DFT results

## a-SiO2 (4.1 OH/nm²), reaction [C8H18O3P]* + Mo(CO)6 → [C8H18O3P]Mo(CO)5* + CO at a full inhibitor layer of octylphosphonic acid (bound by OctPO3H2 + OH* → PC8H18O3* + H2O; 4.1 per nm²), at a gas pressure of 10 Pa, in a 1.45 nm² simulation cell
transition-state theory on rev-vdW-DF2//r²SCAN+rVV10 results
remark: not checked against measurements; a higher saddle may lie on the way; one patch of a glass that a learned potential made; the slab has a lower form; with estimated vibrations
log10 of the net rate per site in s⁻¹, ignoring competing reactions (150 °C): -36.6
log10 of the net rate per site in s⁻¹, ignoring competing reactions (250 °C): -29.7
log10 of the net rate per site in s⁻¹, ignoring competing reactions (350 °C): -25.0

## Si(100)-(2×1), with one H on each dimer atom, carrying the product of Si-H* + Ru(cymene)(chd) → Si-Ru(cymene)(chd·H)*, reaction Ru(cymene)(chd·H)* + H2 → RuH(cymene)* + chd·H2, at a gas pressure of 10 Pa, in a 1.18 nm² simulation cell
transition-state theory on HSE06-D3(BJ)//r²SCAN+rVV10 results
remark: not checked against measurements; a lower path may exist; the precursor's own reaction is doubtful; the saddle may be that of another motion
log10 of the net rate per site in s⁻¹, ignoring competing reactions (150 °C): -7.0
log10 of the net rate per site in s⁻¹, ignoring competing reactions (250 °C): -4.7
log10 of the net rate per site in s⁻¹, ignoring competing reactions (350 °C): -3.1
log10 of the net rate per site in s⁻¹, ignoring competing reactions (450 °C): -1.9

## a-HfO2 (6.7 OH/nm²), reaction O-H* + Hf(OiPr)4 → O-Hf(OiPr)3* + iPrOH (Hf(OiPr)4 = tetraisopropoxohafnium) at a full inhibitor layer of bis(dimethylamino)dimethylsilane (bound by SiMe2(NMe2)2 + H* → SiC4H12N* + C2H7N; 1.7 per nm²), less one molecule per cell,, at a gas pressure of 10 Pa, in a 1.19 nm² simulation cell
transition-state theory on ωB97M-V//r²SCAN+rVV10 results
remark: not checked against measurements; crowded by its periodic images; one patch of a glass that a learned potential made; with estimated vibrations
log10 of the net rate per site in s⁻¹, ignoring competing reactions (150 °C): 4.1
log10 of the net rate per site in s⁻¹, ignoring competing reactions (250 °C): 4.1
log10 of the net rate per site in s⁻¹, ignoring competing reactions (350 °C): 4.0

## bare Cu(111) surface, reaction HfCp(OMe)3 → Hf(C5H5)(OMe)2* + OMe* (HfCp(OMe)3 = (cyclopentadienyl)trimethoxohafnium) at a full inhibitor layer of aniline (bound by aniline → C6H6N* + ½ H2; 5.4 per nm²), at a gas pressure of 10 Pa, in a 1.48 nm² simulation cell
transition-state theory on optB88-vdW//r²SCAN+rVV10 results
remark: not checked against measurements; a structure isn't fully relaxed; a surface atom is drawn up, over an unknown barrier; from a constrained structure, not a true saddle; the final products' energy is unknown; with estimated vibrations
log10 of the net rate per site in s⁻¹, ignoring competing reactions (150 °C): -32.3
log10 of the net rate per site in s⁻¹, ignoring competing reactions (250 °C): -26.9
log10 of the net rate per site in s⁻¹, ignoring competing reactions (350 °C): -23.2

## Si0.5Ge0.5(100), with OH on each dimer's Si and H on its Ge, on alternate sides of the row, reaction Mo(CO)6 → Mo(CO)5* + CO, 1.22 nm² cell, gas at 10 Pa
transition-state theory on optB88-vdW//r²SCAN+rVV10 results
remark: r2SCAN+rVV10 missed its lab check on sticking probabilities; one random arrangement of the alloy
log10 of the net rate per site in s⁻¹, ignoring competing reactions (150 °C): -7.6
log10 of the net rate per site in s⁻¹, ignoring competing reactions (250 °C): -6.2
log10 of the net rate per site in s⁻¹, ignoring competing reactions (350 °C): -5.3
log10 of the net rate per site in s⁻¹, ignoring competing reactions (450 °C): -4.5

## bare Ru(0001) surface, reaction [C4H9S]* + TiI4 → I* + [C4H9S]TiI3 at a full inhibitor layer of butanethiol (bound by BuSH → C4H9S* + ½ H2; 5.7 per nm²), at a gas pressure of 10 Pa, in a 1.57 nm² simulation cell
transition-state theory on optB88-vdW//r²SCAN+rVV10 results
remark: not checked against measurements; a higher saddle may lie on the way; an inhibitor lifts off the surface, over an unknown barrier; from a constrained structure, not a true saddle; includes a rearrangement of the surface; the top may be a constrained point on the way into the layer; with estimated vibrations
log10 of the net rate per site in s⁻¹, ignoring competing reactions (250 °C): -20.3
log10 of the net rate per site in s⁻¹, ignoring competing reactions (400 °C): -16.1
log10 of the net rate per site in s⁻¹, ignoring competing reactions (550 °C): -13.4

## bare Mo(110), reaction Mo(CO)6 → Mo(CO)5* + CO* at a full inhibitor layer of trimethylamine (bound by NMe3 → C3H8N* + ½ H2; 3.3 per nm²), 1.54 nm² cell, gas at 10 Pa
transition-state theory on rev-vdW-DF2//r²SCAN+rVV10 results
remark: not checked against measurements; from a constrained structure, not a true saddle; the rate leaves out the wait in a deeper state, so may be far too fast; the top may be a constrained point on the way into the layer; the top may be too high; with estimated vibrations
log10 of the net rate per site in s⁻¹, ignoring competing reactions (150 °C): -1.6
log10 of the net rate per site in s⁻¹, ignoring competing reactions (250 °C): -1.9
log10 of the net rate per site in s⁻¹, ignoring competing reactions (350 °C): -2.1

## amorphous WO3 with 4.1 OH/nm² (model of the native oxide on W), reaction O-H* + Mo(PhEt)2 → O-Mo(PhEt)(PhEt·H)* (Mo(PhEt)2 = bis(ethylbenzene)molybdenum), at a gas pressure of 10 Pa, in a 1.46 nm² simulation cell
transition-state theory on HSE06-D3(BJ)//r²SCAN+rVV10 results
remark: r2SCAN+rVV10 missed its lab check on sticking probabilities; a lower path may exist; a spin crossing wasn't calculated; an electron probably moves on adsorption; its electronic state is in doubt; one patch of a glass that a learned potential made; the adsorbed molecule is an ion; the path runs on past a lower product; the path was followed in a higher electronic state; the product can fall back, so it assumes a further step that takes 1 s; with estimated vibrations
log10 of the net rate per site in s⁻¹, ignoring competing reactions (150 °C): -7.2
log10 of the net rate per site in s⁻¹, ignoring competing reactions (250 °C): -7.2
log10 of the net rate per site in s⁻¹, ignoring competing reactions (350 °C): -8.6
log10 of the net rate per site in s⁻¹, ignoring competing reactions (450 °C): -9.6

## a-Al2O3 (7.2 OH/nm²), reaction O-H* + ZnEt2 → O-ZnEt* + C2H6 (ZnEt2 = diethylzinc) at a full inhibitor layer of (dimethylamino)trimethylsilane (bound by SiMe3(NMe2) + H* → SiC3H9* + C2H7N; 2.7 per nm²), less one molecule per cell,, at a gas pressure of 10 Pa, in a 1.11 nm² simulation cell
transition-state theory on rev-vdW-DF2//r²SCAN+rVV10 results
remark: not checked against measurements; one patch of a glass that a learned potential made; the slab has a lower form; with estimated vibrations
log10 of the net rate per site in s⁻¹, ignoring competing reactions (150 °C): 4.3
log10 of the net rate per site in s⁻¹, ignoring competing reactions (250 °C): 3.9
log10 of the net rate per site in s⁻¹, ignoring competing reactions (350 °C): 3.2

## disordered RuO2 layer on Ru(0001), with 3.8 OH per nm² (a model of ruthenium's native oxide), reaction O-[C3H9Si]* + Ru(EtCp)2 → O-Ru(EtCp)* + [C3H9Si]EtCp (Ru(EtCp)2 = bis(ethylcyclopentadienyl)ruthenium) at a full inhibitor layer of (dimethylamino)trimethylsilane (bound by SiMe3(NMe2) + H* → SiC3H9* + C2H7N; 2.5 per nm²), less one molecule per cell,, at a gas pressure of 10 Pa, in a 1.57 nm² simulation cell
transition-state theory on rev-vdW-DF2//r²SCAN+rVV10 results
remark: not checked against measurements; a structure isn't fully relaxed; from a constrained structure, not a true saddle; its electronic state is in doubt; one patch of a glass that a learned potential made; other bonds change too; the final products' energy is unknown; with estimated vibrations
log10 of the net rate per site in s⁻¹, ignoring competing reactions (150 °C): -35.4
log10 of the net rate per site in s⁻¹, ignoring competing reactions (250 °C): -28.8
log10 of the net rate per site in s⁻¹, ignoring competing reactions (350 °C): -24.3

## hydroxylated monoclinic ZrO2(-111), with 4.5 bridging OH per nm², carrying the product of O-H* + MoCp2H2 → O-MoH2(C5H5)* + CpH, reaction MoH2(C5H5)* + H2 → MoH3(C5H5)* + H* (with that H on an atom that held the fragment), at a gas pressure of 10 Pa, in a 1.33 nm² simulation cell
transition-state theory on rev-vdW-DF2//r²SCAN+rVV10 results
remark: not checked against measurements; a higher saddle may lie on the way; an unconfirmed saddle; from a constrained structure, not a true saddle; the product can fall back, so it assumes a further step that takes 1 s
log10 of the net rate per site in s⁻¹, ignoring competing reactions (150 °C): -7.0
log10 of the net rate per site in s⁻¹, ignoring competing reactions (250 °C): -7.6
log10 of the net rate per site in s⁻¹, ignoring competing reactions (350 °C): -8.1
log10 of the net rate per site in s⁻¹, ignoring competing reactions (450 °C): -8.4

## bare W(110) surface, reaction SiH2(NEt2)2 → SiH(NEt2)2* + H* (SiH2(NEt2)2 = bis(diethylamino)silane) at a full inhibitor layer of aniline (bound by aniline → C6H6N* + ½ H2; 2.7 per nm²), less one molecule per cell,, at a gas pressure of 10 Pa, in a 1.48 nm² simulation cell
transition-state theory on rev-vdW-DF2//r²SCAN+rVV10 results
remark: not checked against measurements; an unconfirmed saddle; assumes that the H is carried off; with estimated vibrations
log10 of the net rate per site in s⁻¹, ignoring competing reactions (150 °C): 4.3
log10 of the net rate per site in s⁻¹, ignoring competing reactions (250 °C): 4.2
log10 of the net rate per site in s⁻¹, ignoring competing reactions (350 °C): 4.2

## wz-CoO(0001) with 5.7 bridging OH nm⁻², as a model of the native oxide on cobalt, reaction Ru(tmm)(CO)3 → Ru(tmm)(CO)2* + CO (Ru(tmm)(CO)3 = tricarbonyl(trimethylenemethane)ruthenium) at a full inhibitor layer of ethanol (bound by EtOH + OH* → C2H5O* + H2O; 5.7 per nm²), less one molecule per cell,, at a gas pressure of 10 Pa, in a 1.40 nm² simulation cell
transition-state theory on r²SCAN+rVV10 results
remark: not checked against measurements; from a constrained structure, not a true saddle; with estimated vibrations
log10 of the net rate per site in s⁻¹, ignoring competing reactions (150 °C): -26.9
log10 of the net rate per site in s⁻¹, ignoring competing reactions (250 °C): -21.9
log10 of the net rate per site in s⁻¹, ignoring competing reactions (350 °C): -18.4

## β-Si3N4(0001) with 6.0 OH and 6.0 NH per nm², carrying the product of O-H* + RuCp2 → O-Ru(C5H5)* + CpH, reaction Ru(C5H5)* + H2 → RuH(C5H5)* + H* (with that H on an atom that held the fragment), 1.50 nm² cell, gas at 10 Pa
transition-state theory on ωB97M-V//r²SCAN+rVV10 results
remark: not checked against measurements; a higher saddle may lie on the way; an unconfirmed saddle; from a constrained structure, not a true saddle; the product can fall back, so it assumes a further step that takes 1 s; the slab has a lower form
log10 of the net rate per site in s⁻¹, ignoring competing reactions (150 °C): -9.5
log10 of the net rate per site in s⁻¹, ignoring competing reactions (250 °C): -9.8
log10 of the net rate per site in s⁻¹, ignoring competing reactions (350 °C): -10.0
log10 of the net rate per site in s⁻¹, ignoring competing reactions (450 °C): -10.2

## bare TiN(100) surface, reaction Mo(CO)6 → Mo(CO)5* + CO* at a full inhibitor layer of butylphosphonic acid (bound by BuPO3H2 → PC4H10O3* + ½ H2; 5.6 per nm²), at a gas pressure of 10 Pa, in a 1.78 nm² simulation cell
transition-state theory on optB88-vdW//r²SCAN+rVV10 results
remark: not checked against measurements; a surface atom is drawn up, over an unknown barrier; from a constrained structure, not a true saddle; its electronic state is in doubt; the final products' energy is unknown; with estimated vibrations
log10 of the net rate per site in s⁻¹, ignoring competing reactions (150 °C): -102.7
log10 of the net rate per site in s⁻¹, ignoring competing reactions (250 °C): -83.5
log10 of the net rate per site in s⁻¹, ignoring competing reactions (350 °C): -70.4

## bare Co(0001) surface, reaction [C4H7O]* + Hf(NMe2)4 → NMe2* + [C4H7O]Hf(NMe2)3* (Hf(NMe2)4 = tetrakis(dimethylamido)hafnium) at a full inhibitor layer of butanal (bound by butanal → C4H7O* + ½ H2; 6.1 per nm²), less one molecule per cell,, at a gas pressure of 10 Pa, in a 1.47 nm² simulation cell
transition-state theory on r²SCAN+rVV10 results
remark: not checked against measurements; from a constrained structure, not a true saddle; the final products' energy is unknown; the reference layer relaxed to a lower form; with estimated vibrations
log10 of the net rate per site in s⁻¹, ignoring competing reactions (150 °C): -45.7
log10 of the net rate per site in s⁻¹, ignoring competing reactions (250 °C): -38.0
log10 of the net rate per site in s⁻¹, ignoring competing reactions (350 °C): -32.7